DFT results

We ran BEEF-vdW on rev-vdW-DF2 geometries on an ordered monolayer of the amine C10H6F17N (R-NH2 → RNH2*, R = 1H,1H,2H,2H-perfluorodecyl) on bare (101) surface of anatase TiO₂ (molecules packed at 2.58 per nm², 1 to a cell) (remark: not checked against measurements) and found that its ΔE_rxn per molecule (vs uncoated surface + gas, negative if favourable) is -1.79 eV. We ran rev-vdW-DF2 on the reaction Ir(cod)Cp(g) + 7/6 HCHO(g) → Ir(s) + 17/6 CpH(g) + 7/6 H2O(g) (cod: 1,5-cyclooctadiene) (remark: this method missed its lab check, putting depositions too far uphill) and found that its electronic reaction energy ΔEr is -0.06 eV, its Gibbs free energy change at 200 °C for gaseous reactants and products each at 1 bar is -1.79 eV, its Gibbs free energy change at 300 °C for gaseous reactants and products each at 1 bar is -2.12 eV and its Gibbs free energy change at 400 °C for gaseous reactants and products each at 1 bar is -2.45 eV. When cyclo[CH2CH2CHCHCH] adsorbed on Mo(111) is calculated with rev-vdW-DF2 (remark: this method missed its lab check), the ΔEf [CH₄(g)/H₂(g) reference] is 3.43 eV. When Al(C₂H₅)₂Cl on Al-terminated gamma-TiAl(110) is calculated with RPBE//rev-vdW-DF2 (remark: the same calculation in rev-vdW-DF2 missed its lab check; some starts fell apart, so it may be short-lived), the binding energy to the surface (negative if bound) is -0.45 eV and the reaction energy to form it from solid aluminum and gaseous CH₄, HCl and H₂ is 1.69 eV. We ran PBEsol on HSE06 geometries on a regular Si-Si bond with added H (charge 0; spin moment 1 μB; 1.8 Å into the Si from the interface; nearest its centre are Si at 0.9 Å, Si at 2.3 Å and H at 2.6 Å) in a stack of SiO₂ film on the Si(001) substrate in model 2 (remark: atoms' shifts narrowly missed their lab check; one small model of the interface; atoms move off their sites; the passivant doesn't stay bonded at the defect; the named bond stays whole, and another breaks) and found that its initial-state Si 2p binding energy shift due to the defect, for a single atom 3.3 Å from the defect centre is -0.01 eV, its initial-state O 1s binding energy shift due to the defect, for a single atom 3.5 Å from the defect centre is -0.39 eV, its initial-state Si 2p binding energy shift due to the defect, for a single atom 3.6 Å from the defect centre is -0.70 eV, its initial-state Si 2p binding energy shift due to the defect, for a single atom 3.7 Å from the defect centre is -0.03 eV, its initial-state Si 2p binding energy shift due to the defect, for a single atom 4.0 Å from the defect centre is -0.01 eV and its initial-state Si 2p binding energy shift due to the defect, for a single atom 4.2 Å from the defect centre is -0.18 eV. We ran HSE06 on r2SCAN geometries on an O atom (bonded to 1 In, 2 Ga and 1 Zn; 2.88 Å from the defect) at an O vacancy holding one H (charge +1; as H on metal; the missing O was bonded to 1 In, 2 Ga and 1 Zn; nearest metals Ga at 1.8 Å, Ga at 2.1 Å, In at 2.2 Å, Zn at 2.4 Å and Zn at 3.6 Å) in amorphous In-Ga-Zn oxide (In:Ga:Zn = 1:2:1) (remark: such values missed their lab check; a learned potential made the glass) and found that its ¹⁷O quadrupole coupling constant (C_Q) is 2.21 MHz. When the etch step (*O)SiF3 + HCl(g) + H2O(g) → *OH + H2O(g) + SiClF3(g) (HCl breaking the last Si-O back bond, with H2O as the proton's relay; once the site has reacted with 1 HF) on OH-terminated α-quartz SiO₂(0001) (geminal silanols, 9.7 OH/nm²) (lateral cell size: 1.44 nm²) is calculated with rev-vdW-DF2//r2SCAN+rVV10 (remark: not checked against measurements), the reaction energy from separated reactants to separated products is 0.58 eV, the energy of the separated products relative to the separated reactants for the best site found is 0.16 eV and the relative energy of the adsorbed product state (separated reactants = 0) is -0.70 eV. We ran rev-vdW-DF2 on the reaction HCl* + O* → OH* + Cl* on Cu(111) (remark: this method missed its lab check; the top lies below the separated reactants or products) and found that its Ea relative to separately adsorbed reactants is -0.01 eV. When the gas-phase reaction HfEt(OMe)3 → HfEt(OMe)2 + OMe is calculated with a collision-limit estimate on ωB97M-V//PBE0-D3(BJ) (remark: not checked against measurements), the log10 of an upper bound on the high-pressure rate constant in s⁻¹ at 200 °C is -36.8, the log10 of an upper bound on the high-pressure rate constant in s⁻¹ at 300 °C is -26.9 and the log10 of an upper bound on the high-pressure rate constant in s⁻¹ at 400 °C is -19.9. When oxygen-deficient Mg-doped rutile TiO₂ (1 Ti-site Mg and 1 O vacancy in 8 f.u.) (lowest-energy configuration in the search, zero-stress geometry, symmetry Cm) is calculated with DD-PBE0 on r2SCAN+rVV10 geometries (remark: not checked against measurements), the calculated bandgap energy is 3.65 eV. We ran HSE06 (partly with r2SCAN force constants) + T-matrix and Boltzmann transport on a P(Ga) center in alpha-Ga₂O₃ in R3̄c, No. 167 (charge state 0, orientational average) (remark: the same calculation in r2SCAN missed its lab check) and found that its lattice thermal conductivity κL (300 K, 1e17 defects/cm³) is 14.7 W/m·K, its phononic thermal conductivity at room temperature with 1 × 10¹⁸ defects per cubic centimeter is 14.7 W/m·K, its phonon thermal conductivity at room temperature and a defect density of 1 × 10¹⁹ cm⁻³ is 14.4 W/m·K, its phononic thermal conductivity at room temperature with 1 × 10²⁰ defects per cubic centimeter is 12.8 W/m·K and its phonon thermal conductivity at room temperature and a defect density of 1 × 10²¹ cm⁻³ is 7.87 W/m·K. When a Ru(W) center in tungstenite (WS₂) in P6₃/mmc, No. 194 is calculated with r2SCAN+rVV10 with HSE06 band edges (remark: a lower state may be missing), the lowest stable charge state q is -1 e. When the reaction tmeda* → CH3N(CH3)CH2CHN(CH3)CH3* + H* on Al/Ni-terminated NiAl(110) (tmeda: tetramethylethylenediamine) is calculated with optB88-vdW//rev-vdW-DF2 (remark: the same calculation in rev-vdW-DF2 missed its lab check), the activation barrier relative to the adsorbed reactant is 1.29 eV and the transition-state energy relative to the gas-phase reactant is -0.28 eV. We ran r2SCAN+rVV10 in VASP on a coherent epitaxial Al layer on clean MgO(100) (remark: this method missed its lab check on wetting) and found that its Eb(1 ML) = (E_slab + N E_atom − EML/slab)/N is 2.81 eV. We ran PBE0-D3(BJ)//ωB97X-D3(BJ) on an intermediate of the gas-phase ligand exchange Ir(C2H4)2Cp + AlCl3 → Ir(C2H4)2Cl + AlCpCl2 (spin multiplicity 1, containing both the breaking and the forming bonds) (remark: not checked against measurements) and found that its 298 K enthalpy referenced to the isolated reactants is -9.3 kJ mol⁻¹. When Cl hopping between interstitial positions in W in Im3̄m, No. 229 (P_Cl₂ = 1 bar, hypothetical dilute solution with compound formation suppressed) is calculated with RPBE + harmonic transition-state theory on rescaled r2SCAN geometries and vibrations (remark: not checked against measurements), the base-10 logarithm of the permeability in atoms per meter per second at 100 °C is -98.1, the base-10 logarithm of the permeability in atoms per meter per second at 400 °C is -46.7 and the base-10 logarithm of the permeability in atoms per meter per second at 800 °C is -22.8. We ran r2SCAN+rVV10 on tricarbonyl(1,3-cyclohexadiene)ruthenium adsorbed on a full inhibitor layer of butanethiol (bound by BuSH → C4H9S* + ½ H2; 5.6 per nm²), less one molecule per cell, on clean (100) surface of TiN (1.78 nm² periodic slab model) (remark: the reference layer relaxed to a lower form) and found that its smallest adsorbate–inhibitor H–H separation is 2.14 Å, its z-position of the precursor Ru relative to the top heavy atom of the undisturbed layer is 2.2 Å and its net QTAIM (Bader) charge of the adsorbed species is -0.01 e. We ran optB88-vdW//rev-vdW-DF2 on the reaction 55/14 Ni2Si(s) + NiCl2(g) → 2/7 Ni31Si12(s) + 1/2 SiCl4(g) (remark: this method missed its lab check, putting depositions too far uphill) and found that its electronic reaction energy ΔEr is -2.48 eV, its Gibbs free energy change at 200 °C for gaseous reactants and products each at 1 bar is -1.97 eV, its Gibbs free energy change at 300 °C for gaseous reactants and products each at 1 bar is -1.86 eV and its Gibbs free energy change at 400 °C for gaseous reactants and products each at 1 bar is -1.76 eV. When Cl on P's site in zinc-blende BP in F-43m (in the growth that favours it most, with chemical potentials relative to the elements of -1.41 eV for Cl and -0.7 eV for P) is calculated with r2SCAN with HSE06 band edges (remark: not checked against measurements), the E_form at the VBM (q = +2) is 3.53 eV, the E_form at the VBM (q = +1) is 4.22 eV, the E_form at the VBM (q = 0) is 5.69 eV and the E_form (EF at midgap) is 5.20 eV. We ran r2SCAN-D4//ωB97X-D3(BJ) on the loss of OAc from Sn(OAc)₂ to give Sn(OAc) in the gas phase (remark: not checked against measurements) and found that its ΔE_diss(0 K) is 3.90 eV. We ran optB88-vdW//r2SCAN+rVV10 on the reaction F* + SiMe3(NMe2) → NMe2* + SiMe3F (SiMe3(NMe2) = (dimethylamino)trimethylsilane) on fluorine-functionalized amorphous Al₂O₃ at a coverage of 7.2 F/nm² (1.11 nm² periodic slab model) (remark: not checked against measurements; one patch of a glass that a learned potential made; other bonds change too; the slab has a lower form) and found that its reaction energy to the adsorbed products, relative to the separated reactants is -0.58 eV, its reaction energy from the separated reactants to the separated products is 0.50 eV and its energy of desorption of the volatile product is 1.08 eV. We ran r2SCAN with a full core hole on an O atom (neighbours Ga at 1.83 Å (which has 5 O), In at 2.09 Å (6 O), In at 2.18 Å (5 O)) in amorphous In-Ga-Zn-O (In:Ga:Zn = 4:1:1) (defect-free quenched configuration #3, spectral broadening 1 eV, measured ZnO peak used as the energy calibration standard) (remark: such values missed their lab check; a learned potential made the glass) and found that its O K-edge absorption threshold (taken at a cross-section of 0.25 Mb) is 531.97 eV, its centroid energy of the O K-edge absorption spectrum between 528 and 548 eV is 538.47 eV, its photon energy of the 1st of 3 absorption maxima at the oxygen K edge is 533.8 eV, its hν at the 2nd of 3 O K-edge absorption maxima is 538.2 eV and its O K-edge absorption peak energy (3rd of 3 peaks) is 545.7 eV. We ran r2SCAN meta-GGA on P-doped wurtzite Al₀.₇₅Sc₀.₂₅N (8.33% anion substitution) (cell and ions relaxed to zero stress, one Al₃₆Sc₁₂P₄N₄₄ SQS cell, single ferroelectric domain) (remark: not checked against measurements) and found that its elastic stiffness C11 is 309 GPa, its elastic stiffness C12 is 145 GPa, its elastic stiffness C13 is 109 GPa, its elastic stiffness C33 is 249 GPa and its elastic stiffness C44 is 97 GPa. When F at an interstitial site in amorphous In-Ga-Zn oxide (In:Ga:Zn = 3:2:1 at. ratio) (site of a twofold-coordinated fluoride anion at charge -1, F–In distances of 2.17 and 2.17 Å, Fermi energy at the conduction band edge, with respect to ½F₂) is calculated with HSE06 (relaxed in HSE06) (remark: a learned potential made the glass; not checked against measurements; one site in one model), the formation energy in charge state -1 is -3.47 eV.